First-principles data

TaMoN (P4/nmm), -0.75% biaxial strain in the (110) plane by r²SCAN → lattice parameter along the a axis 3.075 Å, c-axis lattice parameter 7.777 Å, ρ 13.14 g/cm3, average nearest-neighbor distance ⟨dNN⟩ 2.183 Å, shortest Ta nearest-neighbour distance 2.188 Å, distance from Ta to its farthest first-shell neighbor 2.252 Å; vs lab value: unstrained TaMoN (Z phase, filled θ-CuTi type, P4/nmm): a = 3.081, c = 7.8 Å